Simulation summary

compound	space group	system	method	remark	result
HfSiC2	P3m1	12% unlike-species pairs, P3m1 ordering	PBEsol	doubtful: it includes the strain energy of another functional's geometry	enthalpy of formation -0.14 eV per atom
smithsonite (ZnCO3)	R-3c	uniaxial strain ∥ [1-100]: +0.5%	PBEsol	-	strain energy 0.111 meV atom⁻¹; axial stress under uniaxial loading (tensile positive) 0.944 GPa
AlB5N6	P3m1	uniaxial strain ∥ [1-100]: +1%	GFN1-xTB (tight binding)	-	strain energy 1.283 meV atom⁻¹; axial stress under uniaxial loading (tensile positive) 6.061 GPa
Al2Au2Th	P4/nmm	(110) plane strained biaxially by +1.5%	PBEsol	without LO-TO splitting	highest Γ-point phonon frequency 336 cm-1